{"compound": "CdKSb", "space_group": "P4/nmm", "system": "(001) biaxial strain, ε_∥ = -3%, ε_⊥ = 0", "method": "PET-MAD-S 1.6 (machine-learned potential)", "E_strain [meV atom⁻¹]": 11.02, "average in-plane stress (σ_xx + σ_yy)/2 (tensile > 0) [GPa]": -2.000}